With SevenNet-l3i5 (machine-learned potential), we obtain for the (100) surface plane of monoclinic Ru3Co3Ni2Al4 (No. 10) (6.1 Å film) a surface energy of 2.34 J m-2.
Calculations on the (100) surface plane of tetragonal Ru5Pt4 (No. 139) (8.1 Å film) with DFT-r2SCAN yield an electronic DOS in a window of about ±0.2 eV centered on the Fermi energy of 1.129 states/eV per atom.
With DFT-PBEsol, we obtain for orthorhombic Rb2NiBi2 (No. 63) a magnetic moment of 0.01 Bohr magnetons per atom.
With DFT-r2SCAN, we obtain for neutral interstitial F in trigonal CsRbHgF6 (No. 156) (27-atom cell) a maximum displacement of a host atom from its unrelaxed position of 0.585 Å.
Calculations on the (100) surface plane of tetragonal V3Ga2 (No. 127) (13.0 Å film) with DFT-HSE06 (remark: doubtful: it includes the strain energy of another functional's geometry) yield a surface energy of 2.58 J m-2.
Calculations on the (0001) surface plane of rhombohedral InSnI3 (No. 148) (7.8 Å film) with DFT-HSE06 yield a computed smallest direct gap of 2.638 eV.
Calculations on the neutral O vacancy (5-fold site) in orthorhombic Fr2TlTaO4 (No. 44) (32-atom cell, from the pure elements) with SCAN+rVV10 (remark: doubtful: it includes the strain energy of another functional's geometry) yield a ΔE_f of 5.44 eV.
With DFT-r2SCAN, we obtain for an Au atom occupying a Cu lattice site in trigonal CuAl5 (No. 164) (1 in 4) an electronic DOS in a window of about ±0.4 eV centered on the Fermi energy of 0.376 states/eV per atom.